First-principles data

A Ga atom (bonded to 5 O; to 4 O without the defect; 3.75 Å from the defect) at an O vacancy (charge +2; the missing O was bonded to 2 Ga and 1 Zn; nearest metals Ga at 1.8 Å, Zn at 2.3 Å, Ga at 2.4 Å, Ga at 3.1 Å and Ga at 3.1 Å) in amorphous Ga-Zn oxide (Ga:Zn = 2:1) was studied in LAK on r²SCAN geometries (remark: such values missed their lab check; a learned potential made the glass), where its quadrupole coupling C_Q of ⁷¹Ga equals 9.9 MHz. Within DD-RSH-CAM, the Cu_In defect in zinc blende InP (remark: a charge may not be stable; this method missed its lab check on levels) is found to have a zero phonon line (hole capture at charge -2) of 1.17 eV, a relaxation energy (hole capture at charge -2) of 0.18 eV, a mean phonon energy (hole capture at charge -2) of 25 meV, a lower bound on the Huang Rhys factor (hole capture at charge -2) of 7.3, a classical barrier to nonradiative capture (hole capture at charge -2) of 1.33 eV and an emission peak if radiative (hole capture at charge -2) of 0.99 eV. Within one-shot HSE06 on r²SCAN+rVV10 orbitals and geometries, a free-standing (100) film of 6 cation layers cut from α-PbO2-type (Pbcn) TiO2 (indexed on a 4.5 × 5.5 × 4.9 Å cell, with 1 H2O taken up on each face per 27 Å² cell) (remark: not checked against measurements; sensitive to the arrangement of H; one-shot gaps come out too wide in this compound; the k-mesh can miss a band edge) is found to have an electron affinity (mean of both faces) of 3.46 eV and a calculated band gap (counting any surface states) of 4.64 eV. antipolar orthorhombic Pbca ZrO₂ with cation fractions of 3.12% germanium and 3.12% titanium (no applied stress, one SQS realization with cell contents Zr₃₀GeTiO₆₄) was studied in HSE06 on r²SCAN+rVV10 geometries (remark: not checked against measurements), where its calculated band gap (counting any defect levels) equals 4.67 eV. Within harmonic transition-state theory on r²SCAN+rVV10//rev-vdW-DF2, the reaction Si3H8* + F* → SiH3SiH2SiH2* + HF* on Si-terminated PtSi(011) (axes b < a < c) precovered with 5.1 F per nm² (1.58 nm² of surface per periodic cell) (remark: the same calculation in rev-vdW-DF2 missed its lab check on clean surfaces' barriers; it may split as it lands; the surface itself rearranges) is found to have a log10 of the forward rate constant in s⁻¹ (200 °C, per site at unit coverages) of -9.6, a log10 of the forward rate constant in s⁻¹ (300 °C, per site at unit coverages) of -5.7 and a log10 of the forward rate constant in s⁻¹ (400 °C, per site at unit coverages) of -2.9. gaseous LaEt2(OH) (name: diethyl(hydroxo)lanthanum) was studied in binary-encounter-Bethe (BEB) theory on G0W0 levels//ωB97X-D3(BJ) (remark: not checked against measurements), where its electron-impact ionization rate coefficient (Maxwellian electrons, kT = 2 eV) equals 1.4e-15 m³/s, its electron-impact ionization rate coefficient (Maxwellian electrons, kT = 3 eV) equals 8e-15 m³/s, its electron-impact ionization rate coefficient (Maxwellian electrons, kT = 5 eV) equals 4e-14 m³/s and its electron-impact ionization rate coefficient (Maxwellian electrons, kT = 10 eV) equals 1.7e-13 m³/s. Within r²SCAN, a Ga atom (bonded to 4 O; 3.21 Å from the defect) at interstitial H (charge -1; as H on metal; nearest metals Zn at 1.6 Å, Zn at 1.7 Å, Ga at 3.2 Å, Ga at 3.2 Å and Ga at 3.5 Å) in amorphous oxide of Ga and Zn in the atomic ratio 1:1 (remark: not checked against measurements; a learned potential made the glass; usually not the lowest form at this charge; includes a lasting rearrangement of the glass; without the cell's charged background, about 0.2 eV higher per unit of positive charge; with the core hole its sign may differ) is found to have an initial-state Ga 1s binding-energy shift (relative to its element's mean in the defect-free film) of 0.29 eV and an initial-state Ga 1s binding-energy shift (relative to the same atom without the defect) of 0.05 eV. The reaction O-H* + WF6 → O-WF5* + HF (first ligand exchange) on dried amorphous SiO2, with strained, exposed Si and 1.4 free OH per nm² (calculated in a cell of 1.45 square nanometers) was studied in transition-state theory on HSE06-D3(BJ)//r²SCAN+rVV10 (remark: r2SCAN+rVV10 missed its lab check on barriers; may bind too strongly, as part of the slab is held; one patch of a glass that a learned potential made), where its log10 of the rate constant of crossing the barrier in s⁻¹ (from the adsorbed state, 100 °C) equals 0.6, its log10 of the rate constant of crossing the barrier in s⁻¹ (from the adsorbed state, 200 °C) equals 2.9, its log10 of the rate constant of crossing the barrier in s⁻¹ (from the adsorbed state, 300 °C) equals 4.4 and its log10 of the rate constant of crossing the barrier in s⁻¹ (from the adsorbed state, 400 °C) equals 5.5. The I_Ge defect in diamond-cubic Ge (Fd3̄m) (charge state +1, free-carrier scattering neglected) was studied in PBEsol (partly with r²SCAN force constants) + T-matrix and Boltzmann transport (remark: the same calculation in r2SCAN missed its lab check on dopants that give free carriers; rough, as its electronic state depends on the k-points; the host's gap nearly or wholly closes in this functional; the force constants are rough), where its lattice thermal conductivity at 300 K (1e17 defects/cm³) equals 49.7 W/(m K), its lattice thermal conductivity at 300 K (1e18 defects/cm³) equals 48.3 W/(m K), its lattice thermal conductivity at 300 K (1e19 defects/cm³) equals 40.3 W/(m K) and its lattice thermal conductivity at 300 K (1e20 defects/cm³) equals 22.6 W/(m K). Within HSE06, Si_Al–Hf_Al in wurtzite AlN (P6₃mc) (charge +1, spin 1/2, about C1 symmetry, nucleus: Al with 4 N at 1.87 to 1.90 Å, 3.03 Å from the atom with the most spin) (remark: sensitive to the k-mesh; the isotropic part lacks core polarization) is found to have a principal ²⁷Al hyperfine value (smallest in size) of 37.4 MHz, a principal ²⁷Al hyperfine value (middle in size) of 38.1 MHz and a principal ²⁷Al hyperfine value (largest in size) of 38.7 MHz. the surface step Al(CH₃)₂ClF* → Al(CH₃)ClF* + CH₃* on Al-terminated ZrAl₃(110) with the D0₂₃ structure was studied in rev-vdW-DF2, where its Al-C distance in the transition state (breaking bond) equals 2.17 Å, its magnitude of the transition state's imaginary frequency (rigid slab) equals 65 cm-1, its net Bader charge on the adsorbate in the transition state equals -1.11 e and its zero-point correction to the forward barrier equals 0.00 eV. Within r²SCAN on r²SCAN+rVV10 geometries, a Cl atom (bonded to P; one of 3 alike) of intact adsorbed POCl3 on clean Cu(111) surface (θ = 1.14 nm⁻²) (remark: at best metastable, as a reacted form is lower) is found to have a Bader charge of Cl (ground state) of -0.56 e, a Bader charge of Cl (with the core hole, counting its charge) of 0.01 e and an adsorbate's gain of Bader electrons with the core hole (which overstates the charge transfer) of 0.88. An added F atom (bonded to 1 Ga at 1.79 Å; 0.5 Å into the amorphous Al2O3 from the interface) at a Ga dangling bond (backed by two As and one O) with added F (charge 0; 0.1 Å into the In0.5Ga0.5As from the interface) in a stack of Al₂O₃/In₀.₅Ga₀.₅As(001) with the substrate ending in a cation plane was studied in PBEsol ΔSCF on HSE06 geometries (remark: atoms' shifts narrowly missed their lab check; one small model of the interface; the alloy is an ordered stand-in), where its core-level F 1s binding energy (from the valence band maximum of In0.5Ga0.5As, calibrated to one measured line) equals 683.59 eV. An H atom (neighbours Ga at 1.62 Å (which has 3 O), Zn at 2.09 Å (3 O), In at 2.30 Å (5 O); nearest O at 2.63 and 2.71 Å) at an O vacancy holding one H (charge 0; as H on metal; the missing O was bonded to 2 In, 1 Ga and 1 Zn; nearest metals Ga at 1.8 Å, Zn at 2.0 Å, In at 2.3 Å, In at 3.6 Å and In at 3.7 Å) in a-InGaZnO₄ obtained at a quenching rate of 270 K ps⁻¹ was studied in LAK on r²SCAN geometries (remark: a learned potential made the glass; this form is never the stable one in HSE06), where its net s spin on the atom (in its PAW sphere) equals 0.001 electrons. Within GGA-PBEsol, Sb replacing Ru at the 1/3⟨11-20⟩(0001) edge dislocation in Ru (P6₃/mmc) (slip vector 1/3⟨11-20⟩, slip plane (0001), line sense along ⟨1-100⟩, linear defect density 1 per 9.3 Å) is found to have a distance from Sb to its nearest atom (in the bulk) of 2.70 Å and a Löwdin charge of Sb (in the bulk) of 0.13 e. gaseous GeMe3(OPh) (name: trimethyl(phenoxy)germane) was studied in binary-encounter-Bethe (BEB) theory on G0W0 levels//ωB97X-D3(BJ) (remark: not checked against measurements), where its electron energy at the peak of the ionization cross section equals 72 eV.